monoclinic WHfTe$_2$S$_2$ (space group No. 8) was studied in rVV10 (remark: doubtful: the cell and its end members may not have kept one structure), where its excess enthalpy over a mechanical mixture of Cm WHfTe$_4$ and Cm WHfS$_4$ equals -10.65 meV/atom.